Simulation summary

* FeMnBaP2 in I-4m2, (100) face, d_slab = 5.7 Å: PBEsol+DMFT largest lasting moment of a d shell in the paramagnet 3.321 μB, largest instantaneous moment of a d shell 3.505 μB
* triclinic CaSi2O5, iron atom occupying a silicon lattice site (Fe_Si) (site 5 of 5), sublattice concentration 1/8: PBEsol+DMFT largest lasting moment of a d shell in the paramagnet 3.786 μB, largest instantaneous moment of a d shell 3.911 μB
* OsV in Pm-3m: PBEsol+DMFT largest lasting moment of a d shell in the paramagnet 0.301 μB, largest instantaneous moment of a d shell 1.810 μB, mass enhancement of the quasiparticles 1.256
* Rh3Cr in I4/mmm, (100) face, d_slab = 3.7 Å: PBEsol+DMFT largest lasting moment of a d shell in the paramagnet 1.278 μB, largest instantaneous moment of a d shell 2.428 μB, mass enhancement of the quasiparticles 1.641
* Fe2YBSi in I4mm, neutral boron vacancy (V_B), 25-site supercell: PBEsol+DMFT largest lasting moment of a d shell in the paramagnet 1.595 μB, largest instantaneous moment of a d shell 2.221 μB
* Ga2Al4Ti9 in Cm: PBEsol+DMFT largest lasting moment of a d shell in the paramagnet 0.327 μB, largest instantaneous moment of a d shell 1.685 μB, mass enhancement of the quasiparticles 1.278
* VTi3O8 in C222: PBEsol+DMFT largest lasting moment of a d shell in the paramagnet 0.946 μB, largest instantaneous moment of a d shell 1.531 μB
* Ga5Fe2Ba in C2/m: PBEsol+DMFT largest lasting moment of a d shell in the paramagnet 0.880 μB, largest instantaneous moment of a d shell 1.905 μB, mass enhancement of the quasiparticles 1.837
* CuNiS4 in C2/c: PBEsol+DMFT largest lasting moment of a d shell in the paramagnet 0.273 μB, largest instantaneous moment of a d shell 1.084 μB, mass enhancement of the quasiparticles 1.313
* BaTiO3 in C2/m, neutral O vacancy (site 2 of 3), 30-atom cell: PBEsol+DMFT largest lasting moment of a d shell in the paramagnet 0.737 μB, largest instantaneous moment of a d shell 1.260 μB
* Cr4GeC2P in P-6m2, As substituting for P, 1 in 4: PBEsol+DMFT largest lasting moment of a d shell in the paramagnet 0.775 μB, largest instantaneous moment of a d shell 2.075 μB
* RhTa in P4/mmm: PBEsol+DMFT largest lasting moment of a d shell in the paramagnet 0.026 μB, largest instantaneous moment of a d shell 1.251 μB, mass enhancement of the quasiparticles 1.034
* Ni4Co in I4/m, (110) face, d_slab = 7.8 Å: PBEsol+DMFT largest lasting moment of a d shell in the paramagnet 1.325 μB, largest instantaneous moment of a d shell 1.764 μB, mass enhancement of the quasiparticles 3.044
* GaCo2Fe in Fm-3m, hafnium atom occupying a gallium lattice site (Hf_Ga), sublattice concentration 1/8: PBEsol+DMFT largest lasting moment of a d shell in the paramagnet 2.605 μB, largest instantaneous moment of a d shell 2.800 μB
* Co21Mn2B6 in Fm-3m: PBEsol+DMFT largest lasting moment of a d shell in the paramagnet 3.410 μB, largest instantaneous moment of a d shell 3.620 μB
* NiPdCo2 in I-4m2, (100) face, d_slab = 5.4 Å: PBEsol+DMFT largest lasting moment of a d shell in the paramagnet 1.872 μB, largest instantaneous moment of a d shell 1.964 μB
* Al4NiCoIr2 in P4/mmm: PBEsol+DMFT largest lasting moment of a d shell in the paramagnet 0.362 μB, largest instantaneous moment of a d shell 1.361 μB
* Ni3IrSe8 in P-3m1, nanosheet, 2L: PBEsol+DMFT largest lasting moment of a d shell in the paramagnet 0.057 μB, largest instantaneous moment of a d shell 1.082 μB, mass enhancement of the quasiparticles 1.049
* Ir2Fe in P-3m1: PBEsol+DMFT largest lasting moment of a d shell in the paramagnet 1.791 μB, largest instantaneous moment of a d shell 2.405 μB
* Al2Mn in Fddd, neutral carbon interstitial (C_i), 24-site supercell: PBEsol+DMFT largest lasting moment of a d shell in the paramagnet 1.395 μB, largest instantaneous moment of a d shell 2.365 μB
* Fe7Ti in Im-3m: PBEsol+DMFT largest lasting moment of a d shell in the paramagnet 2.000 μB, largest instantaneous moment of a d shell 2.448 μB
* Mn3Hf2Ge in P6_3/mmc, (10-10) face, d_slab = 4.3 Å: PBEsol+DMFT largest lasting moment of a d shell in the paramagnet 3.244 μB, largest instantaneous moment of a d shell 3.441 μB
* Ag3Pd4 in I4/mmm: PBEsol+DMFT largest lasting moment of a d shell in the paramagnet 0.053 μB, largest instantaneous moment of a d shell 0.636 μB, mass enhancement of the quasiparticles 1.099
* Y6Sb2As3Te in P-1, manganese atom occupying an antimony lattice site (Mn_Sb), sublattice concentration 1/6: PBEsol+DMFT largest lasting moment of a d shell in the paramagnet 3.732 μB, largest instantaneous moment of a d shell 3.814 μB
* Ir7Mn in I4/mmm, neutral manganese vacancy (V_Mn), 32-site supercell: PBEsol+DMFT (remark: doubtful: the result may have an error that comes from the set-up or the analysis) largest lasting moment of a d shell in the paramagnet 3.065 μB, largest instantaneous moment of a d shell 3.395 μB
* Al4Mn4Si3Ge in I4mm: PBEsol+DMFT largest lasting moment of a d shell in the paramagnet 1.475 μB, largest instantaneous moment of a d shell 2.296 μB, mass enhancement of the quasiparticles 3.309
* InNi4Sb in Cmcm, (010) face, d_slab = 8.7 Å: PBEsol+DMFT largest lasting moment of a d shell in the paramagnet 0.139 μB, largest instantaneous moment of a d shell 0.993 μB, mass enhancement of the quasiparticles 1.432
* Fe2MnSnN in P4/mmm, Ga substituting for Sn, 25% Ga: PBEsol+DMFT largest lasting moment of a d shell in the paramagnet 1.480 μB, largest instantaneous moment of a d shell 2.396 μB
* cubic Laves phase Co2Sc: PBEsol+DMFT largest lasting moment of a d shell in the paramagnet 0.319 μB, largest instantaneous moment of a d shell 1.482 μB
* Co4Fe3Ge in P4/mmm: PBEsol+DMFT largest lasting moment of a d shell in the paramagnet 2.549 μB, largest instantaneous moment of a d shell 2.767 μB
* Ni4PtFe3 in I4/mmm: PBEsol+DMFT largest lasting moment of a d shell in the paramagnet 2.523 μB, largest instantaneous moment of a d shell 2.755 μB
* rutile VO2 in P42/mnm: PBEsol+DMFT largest lasting moment of a d shell in the paramagnet 0.651 μB, largest instantaneous moment of a d shell 1.574 μB, mass enhancement of the quasiparticles 2.016